Computed values

## Cu<sub>2</sub>TiGe (P4/mmm), Si<sub>Ge</sub> center, 25% Si doping
r2SCAN+D3(BJ)-ATM+SOC results
average DOS within approximately ±0.4 eV of the Fermi level: 0.538 states/eV per atom

## SnGe<sub>3</sub>C (Cm)
PET-OMAD-S (machine-learned potential) results
V/N: 19.6 Å^3/atom

## In<sub>2</sub>Ag<sub>3</sub>Au<sub>8</sub> (Cmmm)
TM results
calculated band gap: 0.00 eV

## Al<sub>4</sub>Cu<sub>3</sub>AgTi<sub>4</sub> (Amm2), V<sub>Ti</sub><sup>×</sup> center (next to 2 Ag, 7 Al, 3 Cu and 4 Ti), 36-site supercell
hybrid DFT (HSE06) results
average DOS within approximately ±0.4 eV of the Fermi level: 0.377 states/eV per atom
spin polarization near the Fermi level: 3.23 %
total spin moment per cell: 15.47 μB
largest on-site spin moment: 1.296 μB

## BiGaPd<sub>2</sub>Ti<sub>2</sub> (110) (I-42d), film thickness 8.6 Å
optB86b-vdW results
electron work function: 4.22 eV

## V3WAl2C2 (P3m1), neutral W vacancy, 32-atom cell
DFT (PBEsol) results
average DOS within approximately ±0.4 eV of the Fermi level: 0.514 states/eV per atom

## K<sub>2</sub>Rb<sub>2</sub>HClBr<sub>2</sub> (P2/m)
hybrid DFT (HSE06) results
average distance d<sub>avg</sub> from Rb to the 6 nearest atoms: 3.296 Å

## InSr<sub>5</sub>Ge<sub>2</sub> (Fmmm), Pb<sub>In</sub> center, site fraction 1/4
DFT (r2SCAN) results
average DOS within approximately ±0.4 eV of the Fermi level: 0.670 states/eV per atom

## CdGeN<sub>2</sub> (110) (I-42d), film thickness 6.9 Å
PBEsol+D3(BJ) results
remark: doubtful: it includes the strain energy of another functional's geometry
specific surface energy: 1.98 J/m^2

## Mo<sub>2</sub>V<sub>3</sub>Nb<sub>2</sub> (R-3m)
optB88-vdW results
average DOS within approximately ±0.2 eV of the Fermi level: 1.174 states/eV per atom

## LaScAl4 (C2/m), neutral Sc vacancy, 36-atom cell
SG4 results
average DOS within approximately ±0.4 eV of the Fermi level: 0.570 states/eV per atom

## Lu<sub>2</sub>SbPO<sub>8</sub> (P-42m)
WC results
remark: doubtful
directional harmonic mean hole mass ⟨1/m<sub>h</sub>*⟩⁻¹: 3.083 m0